Calculated properties

With r2SCAN+rVV10//rev-vdW-DF2, we obtain for the reaction N2H4* → NH2NH* + H* on Ru(10-15) precovered with 1.2 dmpd per nm² (1.69 nm² cell, dmpd: 2,4-dimethylpentadienyl) (remark: the same calculation in rev-vdW-DF2 missed its lab check on clean surfaces' barriers; any barrier to entering the layer is left out) a TS energy vs. gas-phase reactant of -1.15 eV.
Calculations on the reaction MoCl4* → MoCl3* + Cl* on Mo(321) precovered with 12.6 NH per nm² (1.11 nm² cell) with RPBE//rev-vdW-DF2 (remark: any barrier to entering the layer is left out) yield a TS energy vs. gas-phase reactant of -1.74 eV.
With RPBE//rev-vdW-DF2, we obtain for CH3OH* → CH2OH* + H* on Ir(211) precovered with 1.8 CH2CHCH2/nm² (supercell area of 1.09 nm²) (remark: any barrier to entering the layer is left out) a TS energy vs. gas-phase reactant of 0.62 eV.
With RPBE//rev-vdW-DF2, we obtain for the reaction Rh(CH2CHCHCH2)(Cp)* → Rh(Cp)* + CH2CHCHCH2* on Rh(111) precovered with 10.2 O per nm² (supercell area of 1.57 nm²) (remark: any barrier to entering the layer is left out; DFT didn't follow the whole path; the top lies below the separated reactants or products) a TS energy vs. gas-phase reactant of 0.94 eV.